Compound	Case	Method	Remark	+2/0 transition level depth below the conduction band edge, from the global-minimum site of each charge state [eV]
an O vacancy in amorphous InGaZnO4 of low density (4.75 g/cm³)	mean over samples	HISS	a learned potential made the glass; not checked against measurements	0.45